DFT results

crystal  symmetry  theory  remark  result
orthorhombic HfSnO4  Cmmm, orthorhombic  r²SCAN+rVV10  -  hole mass in the heaviest direction 2.06 mₑ; holes' distance to the next band at their edge 0.62 eV; electrons' least distance to the next band, among the states near their edge 1.92 eV; holes' least distance to the next band, among the states near their edge 0.52 eV
tetragonal LiTl2InCl6  I4/m, tetragonal  r²SCAN+rVV10  -  hole mass in the heaviest direction 2.40 mₑ; holes' distance to the next band at their edge 0.19 eV; electrons' least distance to the next band, among the states near their edge 2.86 eV; holes' least distance to the next band, among the states near their edge 0.00 eV
MgIn2O2Cl4  C2/m  r²SCAN  -  hole mass in the heaviest direction 18.2 mₑ; holes' distance to the next band at their edge 0.07 eV; electrons' least distance to the next band, among the states near their edge 1.65 eV; holes' least distance to the next band, among the states near their edge 0.00 eV
KLu2AgS4  R3m  r²SCAN  -  hole mass in the heaviest direction 29.16 mₑ; density-of-states mass of the holes 2.05 mₑ; holes' distance to the next band at their edge 0.00 eV; holes' least distance to the next band, among the states near their edge 0.00 eV
double perovskite Pb2ScSbO6  -  r²SCAN+rVV10  -  hole mass in the heaviest direction 0.74 mₑ; holes' distance to the next band at their edge 0.10 eV; electrons' least distance to the next band, among the states near their edge 1.33 eV; holes' least distance to the next band, among the states near their edge 0.01 eV
trigonal Na2PbF6  P-31m, trigonal  r²SCAN+rVV10  -  hole mass in the heaviest direction 26.7 mₑ; holes' distance to the next band at their edge 0.00 eV; electrons' least distance to the next band, among the states near their edge 5.00 eV; holes' least distance to the next band, among the states near their edge 0.00 eV
BaAl2O(BO3)2  R32  r²SCAN+rVV10  -  hole mass in the heaviest direction 12.1 mₑ; holes' distance to the next band at their edge 0.16 eV; electrons' least distance to the next band, among the states near their edge 1.61 eV; holes' least distance to the next band, among the states near their edge 0.00 eV
tetragonal LiGeBO4  I-4, tetragonal  r²SCAN+rVV10  -  hole mass in the heaviest direction 9.61 mₑ; holes' distance to the next band at their edge 0.39 eV; electrons' least distance to the next band, among the states near their edge 2.83 eV; holes' least distance to the next band, among the states near their edge 0.05 eV; distance from the electrons' edge to the other spin's 0.00 eV; distance from the holes' edge to the other spin's 0.00 eV
cubic Tl2SnCl6  Fm-3m, cubic  r²SCAN+rVV10  -  hole mass in the heaviest direction 1.53 mₑ; holes' distance to the next band at their edge 0.02 eV; electrons' least distance to the next band, among the states near their edge 4.01 eV; holes' least distance to the next band, among the states near their edge 0.00 eV
tetragonal LiInGeO4  P4122, tetragonal  r²SCAN+rVV10  -  hole mass in the heaviest direction 5.59 mₑ; holes' distance to the next band at their edge 0.00 eV; electrons' least distance to the next band, among the states near their edge 1.75 eV; holes' least distance to the next band, among the states near their edge 0.00 eV; distance from the electrons' edge to the other spin's 0.00 eV; distance from the holes' edge to the other spin's 0.00 eV
monoclinic Pb3Cu2Si2S8  C2, monoclinic  r²SCAN+rVV10  -  hole mass in the heaviest direction 20.57 mₑ; holes' distance to the next band at their edge 0.22 eV; electrons' least distance to the next band, among the states near their edge 0.33 eV; holes' least distance to the next band, among the states near their edge 0.10 eV; distance from the electrons' edge to the other spin's 0.00 eV; distance from the holes' edge to the other spin's 0.00 eV
LiGaO2  Pmc21  r²SCAN+rVV10  -  hole mass in the heaviest direction 7.39 mₑ; holes' distance to the next band at their edge 0.02 eV; electrons' least distance to the next band, among the states near their edge 3.03 eV; holes' least distance to the next band, among the states near their edge 0.01 eV; distance from the electrons' edge to the other spin's 0.00 eV; distance from the holes' edge to the other spin's 0.00 eV
rhombohedral Na2SnCl6  R3, rhombohedral  r²SCAN+rVV10  -  hole mass in the heaviest direction 18.26 mₑ; holes' distance to the next band at their edge 0.17 eV; electrons' least distance to the next band, among the states near their edge 3.35 eV; holes' least distance to the next band, among the states near their edge 0.00 eV
rhombohedral InF3  R-3c, rhombohedral  r²SCAN+rVV10  -  hole mass in the heaviest direction 7.78 mₑ; holes' distance to the next band at their edge 0.06 eV; electrons' least distance to the next band, among the states near their edge 5.00 eV; holes' least distance to the next band, among the states near their edge 0.00 eV
orthorhombic GaCl2  Pnna, orthorhombic  r²SCAN+rVV10  -  hole mass in the heaviest direction 11.66 mₑ; holes' distance to the next band at their edge 0.06 eV; electrons' least distance to the next band, among the states near their edge 0.25 eV; holes' least distance to the next band, among the states near their edge 0.00 eV; distance from the electrons' edge to the other spin's 0.00 eV; distance from the holes' edge to the other spin's 0.00 eV
tetragonal ThW2O8  I4/m, tetragonal  r²SCAN  -  hole mass in the heaviest direction 15.66 mₑ; holes' distance to the next band at their edge 0.40 eV; electrons' least distance to the next band, among the states near their edge 0.00 eV; holes' least distance to the next band, among the states near their edge 0.13 eV
rhombohedral TlGaF6  R-3, rhombohedral  r²SCAN  -  hole mass in the heaviest direction 4.87 mₑ; holes' distance to the next band at their edge 0.10 eV; electrons' least distance to the next band, among the states near their edge 5.00 eV; holes' least distance to the next band, among the states near their edge 0.04 eV
tetragonal K2CdI2F2  I4/mmm, tetragonal  r²SCAN  -  hole mass in the heaviest direction 14.32 mₑ; holes' distance to the next band at their edge 0.00 eV; electrons' least distance to the next band, among the states near their edge 3.06 eV; holes' least distance to the next band, among the states near their edge 0.00 eV
tetragonal TlAlF6  P42/m, tetragonal  r²SCAN+rVV10  -  hole mass in the heaviest direction 26.39 mₑ; holes' distance to the next band at their edge 0.23 eV; electrons' least distance to the next band, among the states near their edge 1.66 eV; holes' least distance to the next band, among the states near their edge 0.09 eV
orthorhombic YBiO2Cl2  Imma, orthorhombic  r²SCAN+D4  or more  hole mass in the heaviest direction 50 mₑ
rhombohedral YBiCl6  R3, rhombohedral  r²SCAN+rVV10  -  hole mass in the heaviest direction 16.96 mₑ; holes' distance to the next band at their edge 0.54 eV; electrons' least distance to the next band, among the states near their edge 0.23 eV; holes' least distance to the next band, among the states near their edge 0.37 eV
monazite-type LaAsO4  P21/c, monoclinic  r²SCAN+rVV10  -  hole mass in the heaviest direction 7.28 mₑ; holes' distance to the next band at their edge 0.35 eV; electrons' least distance to the next band, among the states near their edge 0.39 eV; holes' least distance to the next band, among the states near their edge 0.09 eV; distance from the electrons' edge to the other spin's 0.00 eV; distance from the holes' edge to the other spin's 0.00 eV
trigonal CdTaAsO6  P312, trigonal  r²SCAN+rVV10  -  hole mass in the heaviest direction 3.38 mₑ; holes' distance to the next band at their edge 0.33 eV; electrons' least distance to the next band, among the states near their edge 2.16 eV; holes' least distance to the next band, among the states near their edge 0.23 eV
TlIF6  R-3  r²SCAN  -  hole mass in the heaviest direction 5.02 mₑ; holes' distance to the next band at their edge 2.33 eV; electrons' least distance to the next band, among the states near their edge 0.28 eV; holes' least distance to the next band, among the states near their edge 1.80 eV
orthorhombic LiInF4  Pbcn, orthorhombic  r²SCAN+rVV10  or more  hole mass in the heaviest direction 50 mₑ
rhombohedral KIF6  R-3, rhombohedral  r²SCAN  -  hole mass in the heaviest direction 9.69 mₑ; holes' distance to the next band at their edge 2.42 eV; electrons' least distance to the next band, among the states near their edge 0.02 eV; holes' least distance to the next band, among the states near their edge 2.27 eV
tetragonal IF5  I4mm, tetragonal  r²SCAN  or more  hole mass in the heaviest direction 50 mₑ